{"formula": "La4B4Br5", "sg": "C2/m", "xc": "r2SCAN+rVV10", "energy of formation [eV per atom]": -1.54}
{"formula": "Li8GdO6", "sg": "R-3", "xc": "r2SCAN meta-GGA", "energy of formation [eV per atom]": -2.14}